Computed values

AlF3, Al primary knock-on atom (PKA), α-AlF3, PKA with 6 F neighbours, 176-atom cell, T = 0 K, launched ~3° off [0001], 52° off the nearest bond, impact parameter 1.4 Å with the F atom 1.1 Å ahead, one run, PKA energy 9.09 eV by RPBE on r2SCAN geometries (remark: not checked against measurements) → excess potential energy ΔE_pot over the pristine lattice at the trajectory's highest-energy snapshot 6.63 eV
Si3N4, recoiling N atom, β-Si3N4 structure, on a threefold axis, bonded to 3 Si, 182-atom cell at 0 K, kicked about 3° off the line of one of its bonds, towards that neighbour, 3° from pointing at a bonded neighbour, 87° from the c axis, on a line that passes 0.1 Å from the Si atom 1.7 Å ahead, one trajectory after a recoil of 51.4 eV by r2SCAN molecular dynamics → PE at 2.54 fs, referenced to the perfect lattice 19.00 eV, PE at 3.43 fs, referenced to the perfect lattice 34.32 eV, PE at 5.1 fs, referenced to the perfect lattice 22.46 eV, PE at 7.76 fs, referenced to the perfect lattice 5.84 eV, PE at 11.38 fs, referenced to the perfect lattice 6.74 eV, PE at 17.53 fs, referenced to the perfect lattice 12.55 eV